Calculated properties

[Al(NMe2)3]2 adsorbed on α-cristobalite SiO2(101) with 4.9 single silanols per nm², coverage 0.61 per nm², intact by RPBE-D3//r2SCAN+rVV10 (remark: the same calculation in r2SCAN+rVV10 missed its lab check) → adsorption energy (negative if bound) -1.28 eV
amorphous InGaZnO4 (cooled at 3 K/ps), O atom (bonded to 2 Ga and 2 Zn; 3.70 Å from the defect) at interstitial H (charge +1; as a hydroxyl; nearest metals In at 2.3 Å, Zn at 2.4 Å, Zn at 2.4 Å, Ga at 2.7 Å and In at 2.8 Å) by HSE06 on r2SCAN geometries (remark: such values missed their lab check; a learned potential made the glass; includes a lasting rearrangement of the glass) → quadrupole coupling C_Q of ¹⁷O 6.11 MHz
hexagonal Nb₅Ge₃, r2SCAN structure by r2SCAN + Boltzmann transport with a constant mean free path (remark: this method missed its lab check; the mean Hall coefficient's sign depends on the scattering that is assumed) → ordinary weak-field Hall coefficient at 295 K (negative if electron-like) (field along a) 10.1 ×10⁻¹⁰ m³/C, ordinary weak-field Hall coefficient at 295 K (negative if electron-like) (field along c) -9.31 ×10⁻¹⁰ m³/C, ordinary weak-field Hall coefficient at 295 K (negative if electron-like) (averaged over directions) 3.62 ×10⁻¹⁰ m³/C
the aqueous cleavage of the Ge-O bond of Ge(OH)3-OGe(OH)3 (a cluster model of GeO2) by acetic acid, 3 further explicit waters, etchant at 1 mol/L, associative path by LC-ωPBE-D3(BJ)/SMD//B3LYP-D4 (remark: this method missed its lab check) → Gibbs energy of the reactant complex relative to the separated reactants (25 °C) 12.3 kJ/mol, Gibbs energy of the first transition state relative to the separated reactants (Ge-O forms, 25 °C) 49.8 kJ/mol, Gibbs energy of the first intermediate relative to the separated reactants (adduct, 25 °C) 32.4 kJ/mol, Gibbs energy of the second transition state relative to the separated reactants (H transfer, 25 °C) 35.8 kJ/mol, Gibbs energy of the second intermediate relative to the separated reactants (adduct, 25 °C) 36.6 kJ/mol, Gibbs energy of the third transition state relative to the separated reactants (Ge-O breaks, 25 °C) 50.4 kJ/mol
oxygen vacancy with 2 incorporated hydrogen atoms near the interface of amorphous Al₂O₃ on amorphous InGa₃Zn₂O₈, 5.2 Å into the amorphous Al2O3 from interface 1 by r²SCAN (remark: one site in one model; a metastable level in HSE06; the same calculation in HSE06 missed its lab check) → transition level above valence band of amorphous InGa3Zn2O8 (+1/0) 1.22 eV
α-Al₂O₃(0001), hydroxylated, 15.3 bridging OH groups/nm², reaction O-H* + ZrCp(NMe2)3 → O-Zr(C5H5)(NMe2)2* + HNMe2 (first ligand exchange), 1.37 nm² cell by RPBE//r2SCAN+rVV10 (remark: r2SCAN+rVV10 missed its lab check on barriers; includes a rearrangement after desorption) → overall barrier (largest rise from any state to a later one, desorption included) 2.56 eV
a-GaZnO (Ga:Zn = 1:2), O atom (bonded to 2 Ga and 1 Zn; 3.82 Å from the defect) at an O vacancy holding two H (charge +2; as one H on metal and a hydroxyl; the missing O was bonded to 2 Ga and 1 Zn; nearest metals Ga at 1.8 Å, Ga at 1.9 Å, Zn at 2.3 Å, Zn at 2.7 Å and Zn at 3.6 Å) by HSE06 on r2SCAN geometries (remark: such values missed their lab check; a learned potential made the glass) → quadrupole coupling C_Q of ¹⁷O 5.92 MHz
In-Ga-Zn oxide (amorphous, 4:2:3 metal atomic ratio), H atom (neighbours Zn at 1.65 Å (which has 3 O), Ga at 1.85 Å (3 O); nearest O at 2.50 and 2.54 Å) at an O vacancy holding one H (charge -1; as H on metal; the missing O was bonded to 1 In, 1 Ga and 1 Zn; nearest metals Ga at 1.4 Å, In at 1.8 Å, Zn at 2.2 Å, In at 3.2 Å and Zn at 3.3 Å) by HSE06 on r2SCAN geometries (remark: such values missed their lab check, which had only other elements; a learned potential made the glass; it may ionize in a larger cell; metals trap two of the electrons, and in HSE06 such forms are almost never as stable as charge +1) → quadrupole coupling C_Q of ²H 0.055 MHz, field-gradient asymmetry η 0.57
the gas-phase dissociative ionization e⁻ + Pd(hfac)2 → Pd(hfac) + hfac⁺ (rearranged) + 2 e⁻, hfac: hexafluoroacetylacetonato by B2GP-PLYP-D3(BJ)//ωB97X-D3(BJ) (remark: not checked against measurements) → thermochemical threshold energy at 0 K 13.64 eV
Os-rich APB in CsCl-structure OsAl, boundary plane (1 1 1), APB vector 1/2[1 -1 1] by r²SCAN (remark: not checked against measurements) → antiphase boundary energy (at the chemical potential of elemental Al) 1.715 J/m²
adlayer of tmm on Ru(0001), 1.02 nm² cell, tmm: trimethylenemethane by RPBE//rev-vdW-DF2 (remark: a forced packing, past saturation) → mean formation energy per adsorbate (5.9 per nm², against CH4(g) and H2(g)) 6.40 eV
gaseous In(OMe)3, name: trimethoxoindium by ωB97M-V without VV10//ωB97X-D3(BJ) → dipole moment 0.02 D
the gas-phase ion-pair formation e⁻ + MgEtCl → MgEt⁺ + Cl⁻ + e⁻ by CCSD(T)//ωB97X-D3(BJ) (remark: not checked against measurements) → thermochemical threshold energy at 0 K 7.77 eV
gaseous MoCl3(NH2)⁻, quartet, anion of: amidotrichloromolybdenum by ωB97X-D3(BJ) → shortest Mo-Cl distance (center to ligand) 2.346 Å, longest Mo-Cl distance (center to ligand) 2.404 Å, Mo-N distance 1.933 Å, smallest Cl-Mo-Cl angle 97 degrees, largest Cl-Mo-Cl angle 157 degrees, smallest Cl-Mo-N angle 93 degrees
breaking of the silicon-hydrogen bond in Si(GeH₃)(SiH₃)(OH)-H (a molecular model of SiGe) by the F⁻ ion in water, 3 further explicit waters, etchant at 1 mol/L, associative path by ωB97M-V/C-PCM//B3LYP-D4 (remark: this method missed its lab check; the change with temperature is unreliable) → log10 of the Eyring rate per bond in s⁻¹ (80 °C, 1 mol/L of etchant) 0.1
Y3AlC in Pm-3m, r2SCAN structure by r2SCAN + Boltzmann transport with a constant mean free path (remark: this method missed its lab check; its Fermi surface is small, so slight doping could change this greatly) → ordinary weak-field Hall coefficient at 295 K (negative if electron-like) -139 ×10⁻¹⁰ m³/C
vapor-phase elimination of atomic Br from RuOBr₂ to give RuOBr by PBE0-D3(BJ)//ωB97X-D3(BJ) (remark: not checked against measurements; a ground state's spin is unsure) → bond dissociation energy at 0 K 2.97 eV
isolated neutral Ar–Re diatomic system, lowest electronic state found, relative to the separate atoms by scalar-relativistic Hartree-Fock (remark: not checked against measurements; lacks spin-orbit coupling, which matters here) → interaction energy (2.8 Å apart) 0.709 eV, interaction energy (3 Å apart) 0.462 eV, interaction energy (3.25 Å apart) 0.269 eV, interaction energy (3.5 Å apart) 0.155 eV
cubic TaC (tantalum carbide) in Fm-3m, Cl interstitial (Clᵢ), Cl takes a site of C and pushes that atom out, under 1 bar of Cl2, if no compound forms by RPBE on rescaled r2SCAN geometries (remark: not checked against measurements; the small cell strains the interstitial, raising its energy) → log10 of the solubility in Cl atoms per host atom (100 °C) -118.8, log10 of the solubility in Cl atoms per host atom (400 °C) -67.7, log10 of the solubility in Cl atoms per host atom (800 °C) -43.9
the gas-phase reaction Co(iPr-fmd)2 → Co(iPr-fmd) + iPr-fmd, iPr-fmd: N,N'-diisopropylformamidinato by ωB97M-V//PBE0-D3(BJ) (remark: not checked against measurements) → bond dissociation enthalpy at 298 K 403.1 kJ/mol, Gibbs energy of reaction at 298 K and 1 bar 342 kJ/mol, Gibbs energy of reaction at 500 K and 1 bar 297 kJ/mol, Gibbs energy of reaction at 700 K and 1 bar 253 kJ/mol
iPr-dad adsorbed on Si-terminated CoSi2(111), iPr-dad: 1,4-diisopropyl-1,4-diazabutadiene by detailed balance with unit sticking on optB88-vdW//rev-vdW-DF2 (remark: the same calculation in rev-vdW-DF2 missed its lab check on binding energies) → log10 of the desorption rate constant in s⁻¹ (200 °C) -5.6, log10 of the desorption rate constant in s⁻¹ (300 °C) -1.1, log10 of the desorption rate constant in s⁻¹ (400 °C) 2.1
the gas-phase dissociative ionization e⁻ + SiCl3(OSiH3) → SiCl3 + SiH3O⁺ (rearranged) + 2 e⁻ by r2SCAN-D4//ωB97X-D3(BJ) (remark: not checked against measurements) → thermochemical threshold energy at 0 K 11.82 eV
an O vacancy near the interface of SiO2 on Si0.75Ge0.25(110) strained to Si, 5.5 Å into the amorphous SiO2 from interface 2, at a site bonded to 2 Si, Fermi level at the VBM of Si0.75Ge0.25, against O2 molecules by r²SCAN (remark: one site in one model; not checked against measurements) → formation energy (charge +1) 8.15 eV, formation energy (charge 0) 6.15 eV
cubic Cu (copper) in Fm-3m, kink in a densely packed, square-faceted step of type A on the (111) facet, unreconstructed, from the vicinal (659) surface with kinks 8.8 Å apart and terraces 8.3 Å wide by PBEsol → lowering of the kink energy by relaxation 8 meV, number of missing neighbours per kink (within 3.03 Å, beyond the straight step's) 1
bare W(100) slab, one impact of a neutral 15 eV He atom, incident along the normal, on a line that passes 1.16 Å from W at the top and 1.63 Å from W at the top, slab at 0 K, depths below the host's highest atom, negative above it by r2SCAN molecular dynamics (remark: one trajectory, not a mean) → depth of the projectile (at 58.7 fs) -3.40 Å
TS of Si(CH₃)₃(OCH₃) + B(OH)(OSiH₃)₂ → Si(CH₃)₃(OB(OSiH₃)₂) + CH₃OH (gas phase), singlet path; second reactant: a molecular model of boron's hydroxyl; surface modeled: silica by ωB97X-D3(BJ) → magnitude of the imaginary frequency 187 cm-1, total Hirshfeld charge on the first reactant's atoms 0.19 e
unpassivated, adsorbate-free Ge(001) surface, 2×1, reaction AsH2C(CH3)3(g) → AsHC(CH3)3* + H* (dissociative adsorption) at the two atoms of one dimer (bare Ge and bare Ge), 2.56 nm² cell by r2SCAN+rVV10 (remark: this method missed its lab check on barriers) → activation barrier (from the adsorbed state) 0.69 eV, transition-state energy (relative to the separated reactants) -0.60 eV, reverse barrier 1.33 eV
reaction Mo((CH3)3CN)2(HN(CH3)2)(NH2)* → Mo((CH3)3CN)2(NH2)* + HN(CH3)2* on Mo/N-terminated β-Mo2N(001) by harmonic transition-state theory on RPBE//rev-vdW-DF2 (remark: the program warned about an electronic state; the barrier may be too low, as DFT didn't follow the whole path) → log10 of the forward rate constant in s⁻¹ (200 °C) 7.9, log10 of the forward rate constant in s⁻¹ (300 °C) 8.7, log10 of the forward rate constant in s⁻¹ (400 °C) 9.2, log10 of the backward rate constant in s⁻¹ (300 °C, per site at unit coverages) 1.8
cubic Al₃Sc (scandium trialuminide) in Pm-3m, Pd at the Al position (PdAl) by PBEsol + defect scattering theory (remark: not checked against measurements) → residual resistivity in the dilute limit 11.3 μΩ cm per at.%
the aqueous conversion of [Fe(C6H5N3)(H2O)5]²⁺ (octahedral, quintet, ligand bound by 1 ring N, protonated at ring N) to [Fe(C6H5N3)(H2O)4]²⁺ (trigonal bipyramidal, quintet, ligand bound by 1 ring N, protonated at ring N), balanced by liquid water; ligand, in any protonation state: benzotriazole by PBE0-D3(BJ)/SMD//B3LYP-D4 with no outer waters (remark: not checked against measurements) → standard Gibbs energy change at 25 °C 12.7 kJ/mol
(100) surface of β-ZrF₄, reaction Zr(OCH3)2* + F* + CH3OH(g) → Zr(OCH3)3* + HF(g) at a top Zr atom (originally bonded to 6 F), 1.54 nm² cell by HSE06-D3(BJ)//r2SCAN+rVV10 (remark: not checked against measurements; a state may be metastable) → reaction energy of the ligand's uptake 0.48 eV
β-silicon nitride in P6₃/m, Y at the Si position (YSi), net spin 1 μB at charge 0 and 0 μB at charge -1 by r²SCAN (remark: such energies were too low in their lab check) → vertical emission energy if radiative (electron capture at charge 0) 4.18 eV, vertical photoionization energy (hole release from charge 0) 0.81 eV